First-principles data

Formula	Symmetry	Functional	Remark	Total energy minus that of the Cm configuration in which 71% of pairs are unlike [meV atom⁻¹]
GaCdAgTe3	Cc, monoclinic	PBEsol0	doubtful: it includes the strain energy of another functional's geometry	-0.749